Simulation summary

[HSEsol] alpha-quartz silicon dioxide, iron substitutional on silicon, energetically preferred configuration in each charge state (remark: the supercell may bias an open shell's anisotropy; not checked against measurements): linear strain dependence of the formation energy under in-plane biaxial tension on (001), defect charge +1, Fermi level pinned at the valence band edge = 21 meV/%, strain derivative of the defect formation energy for uniaxial stress along [100] (tensile strain positive), charge state +1, EF at the VBM, minimum over defect orientations = 7 meV/%, maximum strain derivative of the defect formation energy over orientations, uniaxial tension along [100], charge state +1, Fermi level at the VBM = 14 meV/%
[DD-r²SCAN] hafnon (hafnium orthosilicate), missing oxygen atom paired with a missing oxygen atom, energetically preferred configuration in each charge state (remark: the supercell may bias an open shell's anisotropy; not checked against measurements): linear strain dependence of the formation energy under in-plane biaxial tension on (001), defect charge +1, Fermi level pinned at the valence band edge = -10 meV/%, strain derivative of the defect formation energy for uniaxial stress along [100] (tensile strain positive), charge state +1, EF at the VBM, minimum over defect orientations = -36 meV/%, maximum strain derivative of the defect formation energy over orientations, uniaxial tension along [100], charge state +1, Fermi level at the VBM = 27 meV/%
[DFT (r2SCAN)] α-aluminium oxide (R-3c, rhombohedral), zinc substitutional on aluminum, energetically preferred configuration in each charge state (remark: the supercell may bias an open shell's anisotropy; not checked against measurements): linear strain dependence of the formation energy under in-plane biaxial tension on (001), defect charge +1, Fermi level pinned at the valence band edge = -23 meV/%, slope of defect formation energy vs. tensile strain, uniaxial stress along [100], charge +1, Fermi level at the valence band edge = -8 meV/%
[hybrid DFT (HSE06)] β-Ga2O3 (C2/m), Pt on Ga's site, in its lowest form at each charge (remark: the supercell may bias an open shell's anisotropy; not checked against measurements): dE_f/dε for biaxial strain in the (001) plane, tension positive, q = 0 = -108 meV/%, formation energy change per unit tensile strain under [100] uniaxial stress, defect charge 0 = 1 meV/%
[DD-r²SCAN] ordered Hf0.5Zr0.5O2 (Pc, monoclinic), fluorine substitutional on oxygen paired with a missing oxygen atom, alloy with ordered site occupancies, energetically preferred defect structure taken separately for each charge (remark: the supercell may bias an open shell's anisotropy; not checked against measurements): dE_f/dε for biaxial strain in the (001) plane, tension positive, q = 0 = -8 meV/%, formation energy change per unit tensile strain under [100] uniaxial stress, defect charge 0 = 14 meV/%
[HSEsol] InGaZnO4 (IGZO) (P2/m, monoclinic), hafnium substitutional on indium paired with antisite zinc on the gallium sublattice, cation-ordered phase, lowest-total-energy configuration at each defect charge (remark: the supercell may bias an open shell's anisotropy; not checked against measurements): linear strain dependence of the formation energy under in-plane biaxial tension on (001), defect charge +1, Fermi level pinned at the valence band edge = 19 meV/%, slope of defect formation energy vs. tensile strain, uniaxial stress along [100], charge +1, Fermi level at the valence band edge = -13 meV/%
[hybrid DFT (HSE06)] Si2N2O (disilicon dinitride oxide) (Cmc2_1, orthorhombic), cobalt substitutional on silicon, energetically preferred configuration in each charge state (remark: the supercell may bias an open shell's anisotropy; not checked against measurements): dE_f/dε for biaxial strain in the (001) plane, tension positive, q = 0 = -105 meV/%, formation energy change per unit tensile strain under [100] uniaxial stress, defect charge 0 = -51 meV/%
[DD-r²SCAN] monoclinic HfO2 (P21/c), Ti on Hf's site next to interstitial F, in its lowest form at each charge (remark: the supercell may bias an open shell's anisotropy; not checked against measurements): linear strain dependence of the formation energy under in-plane biaxial tension on (001), defect charge -2, Fermi level pinned at the valence band edge = 11 meV/%, slope of defect formation energy vs. tensile strain, uniaxial stress along [100], charge -2, Fermi level at the valence band edge = -45 meV/%
[hybrid DFT (HSE06)] c-indium sesquioxide, osmium substitutional on indium, energetically preferred configuration in each charge state (remark: the supercell may bias an open shell's anisotropy; not checked against measurements): minimum dE_f/dε over defect orientations for biaxial tensile strain in the (001) plane, q = +1, EF at the VBM = 34 meV/%, largest (most positive) strain derivative of the formation energy among defect orientations, (001) biaxial tension, charge state +1, Fermi level at the valence band maximum = 69 meV/%, strain derivative of the defect formation energy for uniaxial stress along [110] (tensile strain positive), charge state +1, EF at the VBM, minimum over defect orientations = 6 meV/%, maximum strain derivative of the defect formation energy over orientations, uniaxial tension along [110], charge state +1, Fermi level at the VBM = 25 meV/%
[DFT (r2SCAN)] rutile GeO2 (P42/mnm), Ru on Ge's site, in its lowest form at each charge (remark: the supercell may bias an open shell's anisotropy; not checked against measurements): linear strain dependence of the formation energy under in-plane biaxial tension on (001), defect charge -1, Fermi level pinned at the valence band edge = -72 meV/%, slope of defect formation energy vs. tensile strain, uniaxial stress along [100], charge -1, Fermi level at the valence band edge = -19 meV/%
[DFT (r2SCAN)] MgO (magnesia) (Fm-3m, cubic), iron substitutional on magnesium, energetically preferred configuration in each charge state (remark: the supercell may bias an open shell's anisotropy; not checked against measurements): minimum dE_f/dε over defect orientations for biaxial tensile strain in the (001) plane, charge state 0 = -52 meV/%, largest (most positive or least negative) strain derivative of the formation energy among defect orientations, (001) biaxial tension, q = 0 = -12 meV/%, strain sensitivity of the defect formation energy under [110] uniaxial tensile stress, signed minimum over orientations (q = 0) = -25 meV/%, strain derivative of the defect formation energy for uniaxial stress along [110] (tensile strain positive), charge state 0, maximum over defect orientations = -6 meV/%
[DD-r²SCAN] beta-silicon nitride (P6_3/m, hexagonal), technetium substitutional on silicon, energetically preferred configuration in each charge state (remark: the supercell may bias an open shell's anisotropy; not checked against measurements): dE_f/dε for biaxial strain in the (001) plane, tension positive, q = 0 = -135 meV/%, strain sensitivity of the defect formation energy under [100] uniaxial tensile stress, signed minimum over orientations (q = 0) = -93 meV/%, strain derivative of the defect formation energy for uniaxial stress along [100] (tensile strain positive), charge state 0, maximum over defect orientations = 8 meV/%
[DD-r²SCAN] rutile stannic oxide, ruthenium substitutional on tin, energetically preferred configuration in each charge state (remark: the supercell may bias an open shell's anisotropy; not checked against measurements): dE_f/dε for biaxial strain in the (001) plane, tension positive, q = 0 = 90 meV/%, formation energy change per unit tensile strain under [100] uniaxial stress, defect charge 0 = 18 meV/%
[HSEsol] CaF2 (Fm-3m), vacancy of Ca next to interstitial H, in its lowest form at each charge (remark: the supercell may bias an open shell's anisotropy; not checked against measurements): minimum dE_f/dε over defect orientations for biaxial tensile strain in the (001) plane, charge state 0 = -121 meV/%, largest (most positive or least negative) strain derivative of the formation energy among defect orientations, (001) biaxial tension, q = 0 = 5 meV/%, strain sensitivity of the defect formation energy under [110] uniaxial tensile stress, signed minimum over orientations (q = 0) = -34 meV/%, strain derivative of the defect formation energy for uniaxial stress along [110] (tensile strain positive), charge state 0, maximum over defect orientations = 3 meV/%
[DFT (r2SCAN)] m-zirconium oxide, niobium substitutional on zirconium, energetically preferred configuration in each charge state (remark: the supercell may bias an open shell's anisotropy; not checked against measurements): linear strain dependence of the formation energy under in-plane biaxial tension on (001), defect charge -1, Fermi level pinned at the valence band edge = -37 meV/%, slope of defect formation energy vs. tensile strain, uniaxial stress along [100], charge -1, Fermi level at the valence band edge = -53 meV/%
[DFT (r2SCAN)] hexagonal lanthanum(III) oxide, chromium substitutional on lanthanum, energetically preferred configuration in each charge state (remark: the supercell may bias an open shell's anisotropy; not checked against measurements): linear strain dependence of the formation energy under in-plane biaxial tension on (001), defect charge -1, Fermi level pinned at the valence band edge = -83 meV/%, strain derivative of the defect formation energy for uniaxial stress along [100] (tensile strain positive), charge state -1, EF at the VBM, minimum over defect orientations = -60 meV/%, maximum strain derivative of the defect formation energy over orientations, uniaxial tension along [100], charge state -1, Fermi level at the VBM = 6 meV/%
[hybrid DFT (HSE06)] ZrSiO4 (zirconium orthosilicate) (I4_1/amd, tetragonal), missing oxygen atom paired with a missing oxygen atom, energetically preferred configuration in each charge state (remark: the supercell may bias an open shell's anisotropy; not checked against measurements): linear strain dependence of the formation energy under in-plane biaxial tension on (001), defect charge +1, Fermi level pinned at the valence band edge = -12 meV/%, strain derivative of the defect formation energy for uniaxial stress along [100] (tensile strain positive), charge state +1, EF at the VBM, minimum over defect orientations = -36 meV/%, maximum strain derivative of the defect formation energy over orientations, uniaxial tension along [100], charge state +1, Fermi level at the VBM = 24 meV/%